## MgIn2SnO6 [R3]
r2SCAN results
frequency of the strongest Raman-active phonon: 636 cm⁻¹
area % of the strongest Raman peak: 20
Raman efficiency dS/dΩ of the most intense line: 48 ×10⁻⁹ per cm per sr
spectrally integrated Raman efficiency (all bands): 240 ×10⁻⁹ per cm per sr
average electronic dielectric constant: 4.02

## rhombohedral BTe [R3̄m]
r2SCAN and r2SCAN+rVV10 results
ω_LO,max: 521 cm⁻¹

## Sr2GaTaO6 [C2/m]
r2SCAN results
vib. free energy (50 K): 59 meV atom⁻¹
vib. free energy (100 K): 57 meV atom⁻¹
vib. free energy (200 K): 46 meV atom⁻¹
vib. free energy (298 K): 27 meV atom⁻¹
vib. free energy (600 K): -69 meV atom⁻¹
vib. free energy (1000 K): -253 meV atom⁻¹

## rhombohedral Y₆SeO₁₂ [R3̄], at T = 300 K
r2SCAN results
size of cubic forces relative to harmonic forces in per cent for classical thermal motion: 13
four-phonon share of heat-carrying phonon scattering in per cent: 4
coherence contribution to lattice thermal conductivity in percent: 7

## rhombohedral ScAlCO [R3̄m], negative charge carriers (e⁻)
HSE06 + SOC results
600 K Seebeck coefficient when doped to 1e+18 carriers per cubic centimeter: -646 uV/K
600 K Seebeck coefficient when doped to 1e+19 carriers per cubic centimeter: -448 uV/K
600 K Seebeck coefficient when doped to 1e+20 carriers per cubic centimeter: -253 uV/K
600 K Seebeck coefficient when doped to 1e+21 carriers per cubic centimeter: -78 uV/K

## orthorhombic BaNb₈O₁₄ [Pbam], at T = 300 K
r2SCAN results
frequency at 50% cumulative lattice thermal conductivity for 100 nm grains: 77 cm⁻¹
frequency at 90% cumulative lattice thermal conductivity for 100 nm grains: 222 cm⁻¹

## InGa7Sb8 [F-43m], electrons
r2SCAN + SOC results
remark: The undoped crystal's own electrons and holes change the coefficient by 10 μV/K or more up to 10¹⁸ per cm³ at 600 K and up to 10¹⁹ at 900 K, and the second set's often at heavier doping and lower temperature too. Those values hang on the gap, and on giving electrons and holes the same relaxation time. r2SCAN usually makes a gap too narrow. HSE06 gives these bands a gap of 0.42 eV
600 K Seebeck coefficient when doped to 1e+18 carriers per cubic centimeter: -121 uV/K
600 K Seebeck coefficient when doped to 1e+19 carriers per cubic centimeter: -174 uV/K
600 K Seebeck coefficient when doped to 1e+20 carriers per cubic centimeter: -135 uV/K

## rhombohedral Ba₈Te₄Se₃S [R3̄m], at T = 600 K
r2SCAN+rVV10 results
a-axis κ_ph within one 100 nm crystallite: 1.4 W/mK
single-grain lattice thermal conductivity κ_l (b axis, 100 nm grain): 1.4 W/mK
κ_L along c in a single 100 nm grain: 1.6 W/mK

## cubic Sr₄Al₆WO₁₆ [I4̄3m], negative charge carriers (e⁻)
HSE06 + SOC results
maximum S²σ/τ at 300 K: 3.0 ×10¹⁰ W/(m K² s)
maximum S²σ/τ at 600 K: 8.5 ×10¹⁰ W/(m K² s)
maximum S²σ/τ at 900 K: 14 ×10¹⁰ W/(m K² s)

## rock-salt erbium monoantimonide [Fm3̄m]
HSE06 results
ratio of electrical conductivity to relaxation time at 300 K without doping: 120 ×10¹⁸ per Ω m s
ratio of electrical conductivity to relaxation time at 600 K without doping: 120 ×10¹⁸ per Ω m s
ratio of electrical conductivity to relaxation time at 900 K without doping: 120 ×10¹⁸ per Ω m s

## monoclinic Na₈Cu₅O₁₀ [Cm]
r2SCAN results
E_hull: 0.0 meV atom⁻¹
E_coh: 3.68 eV per atom
density: 3.67 g/cc

## monoclinic AgBSe₂ [C2/m]
r2SCAN+rVV10 and r2SCAN results
frequency of the strongest IR mode: 771 cm⁻¹
integrated intensity of the strongest infrared absorption band: 936 km/mol
combined IR intensity of all vibrational modes: 1051 km/mol
ω_LO,max: 819 cm⁻¹